Simulation summary

1. Ru(hcp)(0001) / TaN(NaCl-type)(111), 11 atomic planes, Ta-terminated / Ru(hcp)(0001), bottom-to-top order, 4:3:4 commensurate interface supercell (surface cells per layer), max. strain 0.3%, layer-to-layer twist of close-packed rows 30°, then 30°: LAK + Landauer transport (remark: the same calculation in r2SCAN missed its lab check on sharp joins of pure metals; an idealized interface) specific resistance 1.74 fΩ m², mean electron reflection probability 74.4 %, Landauer conductance per area 0.4273 ×10¹⁵ S/m²
2. Co(0001) (clean surface), C atom (in CO; bonded to O, and to Co of the surface) of reacted W(CO)6 (split into C5O5W (on Co) and CO (on Co)), adsorbed at a surface density of 1.19 × 10¹⁴ per cm²: r²SCAN ΔSCF on r²SCAN+rVV10 geometries (remark: its lab check passed, but had no case like this; other products may be lower) core-level C 1s binding energy (from the Fermi level, calibrated to one measured line) 285.72 eV
3. a-Ga₂O₃, O atom (neighbours Ga at 1.84 Å (which has 4 O), Ga at 1.95 Å (5 O), Ga at 1.99 Å (6 O)), pristine, quenched model 1, 1 eV broadening, energies calibrated against the measured ZnO peak: r²SCAN with a full core hole (remark: not checked against measurements; a learned potential made the glass) peak cross-section of the O K-edge absorption (1st of 2 peaks) 1.16 Mb, peak cross-section of the O K-edge absorption (2nd of 2 peaks) 1.03 Mb
4. amorphous In-Ga-Zn-O (In:Ga:Zn = 1:3:6), Ga atom (bonded to 5 O; 3.94 Å from the defect) at interstitial H (charge -1; as a hydroxyl; nearest metals Zn at 2.4 Å, Zn at 2.4 Å, Zn at 2.6 Å, Zn at 2.7 Å and In at 2.7 Å): r2SCAN meta-GGA (remark: not checked against measurements; a learned potential made the glass; it may ionize in a larger cell; metals trap two of the electrons, and in HSE06 such forms are almost never as stable as charge +1; without the cell's charged background, about 0.2 eV higher per unit of positive charge; with the core hole its sign may differ) initial-state Ga 1s binding-energy shift (relative to its element's mean in the defect-free film) 0.70 eV, initial-state Ga 1s binding-energy shift (relative to the same atom without the defect) 0.19 eV
5. As(Ga)3 dangling-bond defect near the GaAs(110)/HfO₂ interface, 1.2 Å into the GaAs from interface 2, the lower (110) face of GaAs against HfO2, total charge 0, reaction: As• + H2 → As-H + H: LC-ωPBE (remark: one path at one site in one model; the dangling bond's spin starts on another atom; the released atom ends up bonded, not free; not checked against measurements) energy of the initial state relative to the neutral dangling bond alone and H2 in the gas 0.36 eV, energy of the transition state relative to the neutral dangling bond alone and H2 in the gas 1.46 eV, energy of the final state relative to the neutral dangling bond alone and H2 in the gas 0.11 eV, reaction energy from separated reactants to separated products 1.37 eV
6. polar Pca2₁ orthorhombic HfO₂, film orientation (111), 0% biaxial strain, lowest unconstrained path located for switching 32 formula units: DFT (PBEsol) (remark: not checked against measurements) switching barrier 61.2 meV per formula unit
7. Nb on Mo's site beside a vacancy of Te in free-standing monolayer 2H-MoTe2: HSE06 hybrid DFT most stable charge with Fermi level in mid gap -1 e, highest stable charge 0.00 e, lowest stable charge -1 e
8. gas-phase reaction AlCpI2 → AlI2 + Cp: r²SCAN-D4//PBE0-D3(BJ) (remark: not checked against measurements) reaction enthalpy at 298 K 299.7 kJ/mol
9. PF₃* → PF₂* + F* on Al/Ir-terminated IrAl(110): harmonic transition-state theory on rev-vdW-DF2 (remark: this method missed its lab check on barriers; no saddle, as the path falls straight to the products) log10 of the forward rate constant in s⁻¹ (200 °C) 10.6, log10 of the forward rate constant in s⁻¹ (300 °C) 10.9, log10 of the forward rate constant in s⁻¹ (400 °C) 11.2, log10 of the backward rate constant in s⁻¹ (300 °C, per site at unit coverages) 9.3, log10 of the reaction probability per collision from the gas (300 °C) 0.0
10. H-terminated Ge(110) (one H per surface Ge atom), etch step (*Ge)(*GeH)2GeH + H2O(g) → (*Ge)(*GeH)2Ge(OH) + H2(g) (H2O replacing H), in-plane cell area of 1.36 nm²: rev-vdW-DF2//r²SCAN+rVV10 (remark: r2SCAN+rVV10 missed its lab check on barriers) activation barrier (from the adsorbed state) 1.64 eV, transition-state energy (relative to the separated reactants) 1.51 eV, reverse barrier (from the adsorbed products) 1.66 eV, overall barrier (largest rise from any state to a later one, desorption included) 1.64 eV
11. B20 CoSi: rev-vdW-DF2 (remark: not checked against measurements) harmonic free energy of formation at 200 °C -0.569 eV/atom, harmonic free energy of formation at 300 °C -0.567 eV/atom, harmonic free energy of formation at 400 °C -0.565 eV/atom
12. amorphous In-Ga-Zn-O (In:Ga:Zn = 2:1:1), O atom (bonded to 2 In and 2 Zn; 2.93 Å from the defect) at interstitial H (charge -1; as H on metal; nearest metals Zn at 1.6 Å, In at 2.0 Å, In at 2.4 Å, Zn at 2.8 Å and Ga at 3.7 Å): r2SCAN meta-GGA (remark: such values missed their lab check; a learned potential made the glass; usually not the lowest form at this charge; includes a lasting rearrangement of the glass) quadrupole coupling C_Q of ¹⁷O -1.57 MHz, field-gradient asymmetry η 0.63
13. (Ca, Si)-codoped w-GaN with Ca on 16.7% and Si on 16.7% of cation sites, (0001) film, in-plane biaxial strain -2%, a single quasi-random Ga₃₂Ca₈Si₈N₄₈ configuration: r²SCAN+rVV10 (remark: not checked against measurements) longitudinal sound speed along c at open circuit 7.83 km/s
14. a-SiO₂ with 4.1 OH/nm², etch step (*O)2SiF(OH) + HCl(g) → (*O)SiClF(OH) + *OH (HCl breaking the Si-O back bond), one Si at the site coordinated before the step to F at 1.59 Å and O at 1.59, 1.61 and 1.63 Å, 1.45 nm² simulation cell: transition-state theory on ωB97M-V//r²SCAN+rVV10 (remark: r2SCAN+rVV10 missed its lab check on barriers; one patch of a glass that a learned potential made; one site of one small amorphous model; the reference surface relaxed to a lower form; the surface is metastable, as it has a lower form) log10 of the rate of crossing the barrier in s⁻¹ (from the gas at 1 Torr, per free site, 25 °C) -14.8, log10 of the rate of crossing the barrier in s⁻¹ (from the gas at 1 Torr, per free site, 250 °C) -7.6, log10 of the rate of crossing the barrier in s⁻¹ (from the gas at 1 Torr, per free site, 600 °C) -3.6, log10 of the rate constant of crossing the barrier in s⁻¹ (from the adsorbed state, 25 °C) -11.1, log10 of the rate constant of crossing the barrier in s⁻¹ (from the adsorbed state, 250 °C) -1.1, log10 of the rate constant of crossing the barrier in s⁻¹ (from the adsorbed state, 600 °C) 4.2
15. bare W(110) slab, Mo(CO)6 adsorbed on a full inhibitor layer of 1-hexyne (bound by BuCCH → C6H9* + ½ H2; 5.4 per nm²), less one molecule per cell,, supercell area of 1.48 nm²: optB88-vdW//r²SCAN+rVV10 (remark: not checked against measurements; its electronic state is in doubt) molecular adsorption energy (negative if bound) -0.61 eV
16. gas-phase dissociation SnMe(OH)⁺ → Sn(OH)⁺ + CH3: ωB97M-V//ωB97X-D3(BJ) (remark: not checked against measurements) dissociation energy at 0 K 0.92 eV
17. ZrF₄(1̄11) in the β phase, reaction ZrBr3* + F* → Zr vacancy + ZrFBr3(g) at a top Zr atom (originally bonded to 6 F), cell area 1.80 nm²: rev-vdW-DF2//r²SCAN+rVV10 (remark: not checked against measurements; a state may be metastable) desorption energy of the etch product 1.29 eV
18. Cu in place of one Si atom in the top plane of the Si-terminated tetragonal WSi2(112) surface: rev-vdW-DF2 (remark: this method missed its lab check on pure metals) substitution energy (Cu taken from solid Cu, Si returned to solid Si) 0.57 eV, segregation energy (from the like site 4.4 Å deep, negative if this site is favored) -0.96 eV
19. gaseous AlCl(NEtMe), name: chloro(ethylmethylamido)aluminium: ωB97X-D3(BJ) Hirshfeld charge on the Al atom 0.38 e, Hirshfeld charge on the Cl atom -0.24 e, Hirshfeld charge on the ethylmethylamido ligand -0.14 e, Hirshfeld spin population on the Al atom 0.79, Hirshfeld spin population on the Cl atom 0.10, Hirshfeld spin population on the ethylmethylamido ligand 0.12
20. w-ZnO:Be with Be at 33.3% of cation sites, stress-free, Zn₃₂Be₁₆O₄₈ SQS supercell, one configuration: HSE06 hybrid DFT (remark: not checked against measurements) electromechanical coupling kt² 3.5 %
21. interstitial oxygen impurity in an asymmetric Σ75 coincidence boundary of fcc copper, (3 4̄ 0)/(2 1̄1 10), 52.2°, number 87 of 96 candidate sites, most stable first, ranked by a machine-learned force field, solute areal density 1.04 nm⁻²: DFT (PBEsol) (remark: not checked against measurements) segregation energy from its most stable site in bulk Cu (negative if bound) -0.22 eV
22. amorphous InGaZnO4 (cooled at 3 K/ps), O atom (bonded to 2 In, 1 Ga and 1 Zn; 2.72 Å from the defect) at an O vacancy (charge +2; the missing O was bonded to 1 In, 2 Ga and 1 Zn; nearest metals In at 2.2 Å, Zn at 2.4 Å, Ga at 2.5 Å, Ga at 2.8 Å and In at 3.1 Å): LAK on r²SCAN geometries (remark: such values missed their lab check; a learned potential made the glass) quadrupole coupling C_Q of ¹⁷O -3.79 MHz
23. adsorbed CH3CO2H on the bare (110) facet of RuAl, molecular adsorbate, areal density 1.00 nm⁻²: rev-vdW-DF2 (remark: the same calculation in r2SCAN+rVV10 missed its lab check) adsorption energy (negative if bound) -0.89 eV
24. a-Si₃N₄ surface bearing 4.3 NH₂ groups and 4.3 NH groups per nm², reaction [C2F3O2]* + Hf(NMe2)4 → NMe2* + [C2F3O2]Hf(NMe2)3 (Hf(NMe2)4 = tetrakis(dimethylamido)hafnium) at a full inhibitor layer of CF3COOH (bound by CF3COOH + NH2* → C2O2F3* + NH3; 3.4 per nm²), less one molecule per cell,, supercell area of 1.16 nm²: r²SCAN+rVV10 (remark: an unconfirmed saddle; one patch of a glass that a learned potential made; the slab has a lower form) Bader charge of the reacting Si atom at the transition state 3.13 e, Bader charge of the reacting O atom at the transition state -1.38 e, Bader charge of the reacting Hf atom at the transition state 2.40 e, Bader charge of the reacting N atom at the transition state -1.19 e